First-principles data

1. MgNi2Al (P4/mmm), +2.25% uniaxial strain along [110]: WC density of electronic states g(E) within roughly 0.2 eV on either side of the Fermi level 0.538 states/eV per atom, mean carrier speed at the Fermi energy 4.999 10⁵ m/s
2. V5S4 (I4/m): PBEsol+SOC density of electronic states g(E) within roughly 0.2 eV on either side of the Fermi level 0.643 states/eV per atom
3. rhombohedral InBi3S6 (R3m, #160): DD-RSH-CAM+SOC calculated VBM–CBM gap 0.87 eV
4. CSi2Ge3 (Imm2): PET-OMAD-S (machine-learned potential) elastic Debye temperature θ_D 460.6 K